| Formula | Symmetry | Case | Method | Remark | Result |
|---|---|---|---|---|---|
| ordered In0.8Ga0.2P0.8As0.2 | I-4m2, tetragonal | - | DFT-PBEsol | - | lowest optical phonon frequency at Γ (imaginary shown as negative) 48.11 cm⁻¹ |
| ordered In0.4Ga0.6P | Cm, monoclinic | uniaxially strained by -2.4% along [010] | hybrid DFT (HSE06) | - | longest P bond length in the first coordination shell 2.542 Å; average lateral strain 0.566 % |
| Sn2ZnRh4Fe | P4/mmm, tetragonal | - | MACE-MPA-0 (machine-learned potential) | not the ground state | shear modulus (VRH average) 37.22 GPa; E_VRH 104.1 GPa; C11 240.1 GPa; C12 102.0 GPa; C13 168.1 GPa; C33 176.6 GPa |
| Fe4ULiAs4 | Cmmm, orthorhombic | - | DFT-PBEsol | - | lowest optical phonon frequency at Γ (imaginary shown as negative) 45.42 cm⁻¹ |
| Li2NbO3 | Immm | - | DFT-PBEsol | - | density of states within about 0.2 eV of the Fermi energy 0.227 states/eV per atom |
| GaCo4 | I4/m, tetragonal | - | DFT-PBEsol | - | C44 119.1 GPa; Poisson's ratio (Voigt–Reuss–Hill average) 0.333; polycrystalline longitudinal sound velocity 5.817 km s⁻¹; polycrystalline transverse sound velocity 2.914 km s⁻¹; θD from elastic constants 439.5 K |
| TaI3Br | C2/m | - | GW (G₀W₀@HSE06) | - | computed minimum vertical band gap 1.644 eV |
| GaPdCa | P2_1/c, monoclinic | - | DFT-PBEsol | without LO-TO splitting | highest phonon wavenumber at q = 0 (without LO–TO splitting) 233 cm⁻¹ |